First-principles data

DFT-PBEsol gives RhNiP [P4/nmm, No. 129] (DFT-r2SCAN optimised crystal structure) an areal ballistic conductance for transport normal to the (001) plane of 0.228 ×10¹⁵ S/m², an areal ballistic conductance for transport normal to the (100) plane of 0.269 ×10¹⁵ S/m², an areal ballistic conductance for transport normal to the (110) plane of 0.254 ×10¹⁵ S/m², an areal ballistic conductance for transport normal to the (101) plane of 0.252 ×10¹⁵ S/m² and an areal ballistic conductance for transport normal to the (111) plane of 0.251 ×10¹⁵ S/m².
hybrid DFT (HSE06) predicts that a Si dangling bond (backed by three N) with P in place of the Si near the interface of Si3N4 on the polar faces of GaN (interface 2 between GaN (N face, (000-1)) and amorphous Si3N4, 1.0 Å into the Si3N4) (remark: one site in one model; shallow levels aren't counted; a nearby site is lower; a lower state of another sort isn't counted) has a charge state with minimum formation energy at the GaN VBM of 2 e and a stable charge state at the CBM of GaN of -1 e.
LAK on r²SCAN geometries predicts that a Zn atom (bonded to 4 O at 1.92 to 2.04 Å) in a-InGaZnO4 (low density, 4.75 g/cc) (pristine structure from quench run 1) (remark: such values missed their lab check; a learned potential made the glass) has a C_Q(⁶⁷Zn) of 23.4 MHz.
rev-vdW-DF2//r²SCAN+rVV10 predicts that the reaction Mo(cht)(CO)3 → Mo(cht)(CO)2* + CO (Mo(cht)(CO)3 = tricarbonyl(cycloheptatriene)molybdenum) at a full inhibitor layer of acetic acid (bound by AcOH + OH* → C2H3O2* + H2O; 3.4 per nm²) on amorphous SiO2 surface bearing 4.1 OH groups per nm² (slab cell with a surface area of 1.45 nm²) (remark: not checked against measurements; a spectator ligand has slipped on or left its metal; a structure isn't fully relaxed; from a constrained structure, not a true saddle; one patch of a glass that a learned potential made; the slab has a lower form) has an apparent barrier (transition state vs. separated reactants) of 1.72 eV, an activation energy E_a referenced to the adsorbed state of 2.36 eV and an E_TS(inhibited) − E_TS(uninhibited), each at its best site of 0.90 eV.
DFT (r2SCAN) predicts that the C_{Si}–P_{Si} pair in β-Si3N4 (charge +1, Cs symmetry, local vibrational mode: the 5th highest of 5, in a phonon gap) (remark: its lab check passed, but had no case like this) has a ¹²C→¹³C isotope shift of the harmonic frequency for the defect's C atom of -0.6 cm^-1.
HSE06 on r²SCAN geometries gives an In atom (bonded to 6 O at 2.14 to 2.25 Å) in amorphous 3:1:2 indium-gallium-zinc oxide (pristine structure from quench run 3) (remark: such values missed their lab check, which had only other elements; a learned potential made the glass) a nuclear quadrupole interaction constant C_Q(¹¹⁵In) of 178 MHz.
PBE0-D3(BJ)//ωB97X-D3(BJ) predicts that gaseous TaMe2⁻ (triplet, anion of: dimethyltantalum) (remark: the singlet is spin-contaminated, so the true gap is probably about twice this; a ground state's spin is unsure) has a S–T gap E_singlet − E_triplet (without ZPVE) of 0.21 eV.
optB88-vdW//rev-vdW-DF2 predicts that ring fragment cyclo[C(C(CH2)(CH3))CHCHC(CH3)CHCH] adsorbed on the Ru(10-15) facet (remark: the same calculation in rev-vdW-DF2 missed its lab check) has an adsorption energy (negative values indicate binding) of -3.84 eV and a formation energy relative to CH4(g) and H2(g) of 6.01 eV.
hybrid DFT (HSE06) predicts that tetragonal (P42/nmc) ZrO2 with La on 12.5% of the cation sites and F on 6.25% of the anion sites (stress-free, one quasi-random Zr28La4O60F4 cell) (remark: the same calculation in r2SCAN+rVV10 missed its lab check; the tetragonal cell is distorted, and is tetragonal only on average) has a mean static relative permittivity at constant strain of 38.2, a lowest principal static dielectric constant at constant strain of 22.4, a median principal value of the static relative permittivity tensor, constant strain of 45.3 and a maximum principal value of the clamped static dielectric tensor (constant strain) of 47.0.
ωB97X-D3(BJ) gives gaseous Zr(SiH3)Cl3⁻ (doublet, anion of: trichloro(silyl)zirconium) a Hirshfeld charge on Zr of 0.32 e, a Hirshfeld charge of the silyl group of -0.37 e, a lowest Hirshfeld (stockholder) charge at any one chlorine centre of -0.34 e, a most positive chlorine Hirshfeld atomic charge of -0.30 e, a Hirshfeld spin on Zr of 0.80 and a Hirshfeld ρ_spin(SiH₃) of 0.08.
RPBE//rev-vdW-DF2 gives the reaction (Cp)* → CHCHCHCHCH* on Al/Rh-terminated RhAl(110) (remark: not checked against measurements) a reaction energy at infinite separation of the adsorbed species of 1.18 eV.
scalar-relativistic LDA gives an isolated neutral H–Te atom pair (lowest state found, E(AB) − E(A) − E(B)) (remark: not checked against measurements) an E_int at R = 0.6 Å of 72.41 eV, an E_int at R = 0.7 Å of 43.98 eV, an E_int at R = 0.8 Å of 26.47 eV, an E_int at R = 0.9 Å of 15.23 eV, an E_int at R = 1 Å of 7.953 eV and an E_int at R = 1.1 Å of 3.266 eV.
r²SCAN+rVV10 predicts that interstitial Ru in 2H-MoS2 [P63/mmc] has a Bader charge on Ru for defect charge state q = +2 of 0.75 e, a Bader charge on Ru for defect charge state q = -1 of 0.37 e and a Bader charge on Ru for defect charge state q = -2 of 0.31 e.
r²SCAN+rVV10 predicts that a C atom (bonded to 3 H, and to Rh of the surface) of intact adsorbed AlMe2Cl on bare Rh(111) (coverage 1.01 per nm²) (remark: partly dissociated, with a bond stretched by over 18%; at best metastable, as a reacted form is lower) has a length of the shortest carbon–hydrogen bond of 1.09 Å, a longest C-H bond distance of 1.11 Å, a C(adsorbate)-Rh(surface) bond distance of 2.14 Å and a vertical distance above the highest heavy atom of the adsorbate-free surface of 2.2 Å.
rev-vdW-DF2//r²SCAN+rVV10 predicts that the reaction O-H* + InCp → O-In* + CpH (InCp = (cyclopentadienyl)indium) on amorphous Al2O3 with 7.2 OH per nm² (1.11 nm² cell) (remark: r2SCAN+rVV10 missed its lab check on barriers; one patch of a glass that a learned potential made; the slab has a lower form) has an apparent barrier (transition state vs. separated reactants) of -0.04 eV.
DFT (r2SCAN) predicts that a Ga atom (bonded to 4 O; 2.68 Å from the defect) at an O vacancy (charge +2; the missing O was bonded to 1 In, 1 Ga and 1 Zn; nearest metals Ga at 2.3 Å, Zn at 2.4 Å, In at 2.5 Å, Ga at 2.7 Å and Zn at 3.2 Å) in amorphous In-Ga-Zn oxide (In:Ga:Zn = 1:3:6) (remark: not checked against measurements; a learned potential made the glass; without the cell's charged background, about 0.2 eV higher per unit of positive charge; with the core hole its sign may differ) has an initial-state Ga 1s core-level shift (CLS) from the mean Ga binding energy in the defect-free film of -0.01 eV and an initial-state contribution to the Ga 1s binding energy shift, referenced to the same atom with no defect present of 0.48 eV.